Experiment gives MnZnSb (ZrSiSe type, P4/nmm) a density of 7.11 g/cm³ (refined occupancies Mn 0.889, Zn 0.942, X-ray diffraction). At the r²SCAN+rVV10 level, MnZnSb (P2₁/m, no. 11) shows a density of 7.24 g/cm³, a cohesive energy of 2.78 eV/atom and a states at Fermi level of 0.39 per eV per atom.
According to r²SCAN, Zn₂CrN₃ (Cmc2₁, no. 36) has a density of 5.51 g/cm³, an energy above competing phases of 42 meV/atom, a cohesive energy of 3.76 eV/atom and a states at Fermi level of 0.16 per eV per atom.